Computed values

La2PdS5 [Pnma] by r²SCAN+rVV10 => net spin moment 0.00 Bohr magnetons per atom
Sn2VO5 [Pc] by r²SCAN+U+rVV10 => net spin moment 0.00 Bohr magnetons per atom
BaSr6Ga4HfTa4O24 [P1] by r2SCAN meta-GGA => net spin moment 0.00 Bohr magnetons per atom
CaLa2IrO6 [C2/c] by r2SCAN meta-GGA => net spin moment 0.00 Bohr magnetons per atom
NiPd6Sb [Fm-3m] by r2SCAN meta-GGA => net spin moment 0.00 Bohr magnetons per atom
TaCo2As3 [Pn-3m] by r²SCAN+rVV10 => net spin moment 0.00 Bohr magnetons per atom
Rb3LuNb2O8 [P-3m1] by r2SCAN meta-GGA => net spin moment 0.00 Bohr magnetons per atom
MnZn2Ga2P4 [Cm] by r²SCAN+rVV10 => net spin moment 0.19 Bohr magnetons per atom
HgBe4Se5 [P-4m2] by r²SCAN+rVV10 => net spin moment 0.00 Bohr magnetons per atom
Mg3V7Si5O20 [C2/m] by r²SCAN+U => net spin moment 0.09 Bohr magnetons per atom
CoNi2Be3 [P6_3/mmc] by r2SCAN meta-GGA => net spin moment 0.00 Bohr magnetons per atom
BiFe2SbO8 [P2] by r²SCAN+U => net spin moment 0.00 Bohr magnetons per atom
Fe11Co2Pd3 [Pm-3m] by r2SCAN meta-GGA => net spin moment 2.34 Bohr magnetons per atom
SrAcFe3O7 [P2_1] by r²SCAN+U => net spin moment 0.00 Bohr magnetons per atom
V3Fe3Sn4 [P3m1] by r2SCAN meta-GGA => net spin moment 0.80 Bohr magnetons per atom
YMoO3 [Pnma] by r²SCAN+U => net spin moment 0.00 Bohr magnetons per atom
Ca2MnO3 [R3m] by r2SCAN meta-GGA => net spin moment 0.00 Bohr magnetons per atom
Mo2Te3 [P6_3/mcm] by r²SCAN+rVV10 => net spin moment 0.00 Bohr magnetons per atom
AlCrO4F [P4_12_12] by r²SCAN+rVV10 => net spin moment 0.00 Bohr magnetons per atom
Cu2SiO5 [P-1] by r2SCAN meta-GGA => net spin moment 0.06 Bohr magnetons per atom
Ag2HfTiO5 [Cmm2] by r2SCAN meta-GGA => net spin moment 0.00 Bohr magnetons per atom
Hf4CoC2 [Cmcm] by r2SCAN meta-GGA => net spin moment 0.00 Bohr magnetons per atom
Ca2La3RuPb3 [P63/mcm] by r2SCAN meta-GGA => net spin moment 0.00 Bohr magnetons per atom
WO2 [P42/mnm] by r²SCAN+U => net spin moment 0.67 Bohr magnetons per atom
Sn5Ge4 [C2/m] by r2SCAN meta-GGA => net spin moment 0.00 Bohr magnetons per atom
Y4Zn3In [R-3m] by r2SCAN meta-GGA => net spin moment 0.00 Bohr magnetons per atom
Cr2GaC [R-3m] by r2SCAN meta-GGA => net spin moment 0.00 Bohr magnetons per atom
Sr2YMnO5 [Pnma] by r²SCAN+U => net spin moment 0.00 Bohr magnetons per atom
Y2ScNi2Bi5 [P21/m] by r²SCAN+rVV10 => net spin moment 0.00 Bohr magnetons per atom
CsCuTe3Se [P212121] by r²SCAN+rVV10 => net spin moment 0.00 Bohr magnetons per atom
Be4P2Te [P3m1] by r²SCAN+rVV10 => net spin moment 0.00 Bohr magnetons per atom
Cu8Mg3O16 [P-4] by r2SCAN meta-GGA (remark: the magnetic order is undecided) => net spin moment 0.07 Bohr magnetons per atom